Simulation summary

HSE06 predicts that a (100) film of LaBi3 (about 9 Å thick ({110} on the underlying tetragonal axes), with Sb for the outermost Bi) has a DOS within ~0.2 eV of EF of 0.464 states/eV per atom.
r2SCAN gives Nb5Cr4Fe(110) surface [P4/mmm] (film thickness 4.3 Å) a total magnetic moment per atom of 0.90 μ_B/atom.